Computed values

| Formula | Symmetry | Functional | m_h* (ab plane) [m_e] | c-axis hole effective mass [m_e] |
|---|---|---|---|---|
| tetragonal Zn4Li10O9 | No. 137 | r²SCAN | 3.2 | 3.4 |